{"formula": "K2AsOF5", "sg": "I4mm", "xc": "HSE06 hybrid DFT", "calculated energy gap [eV]": 5.56}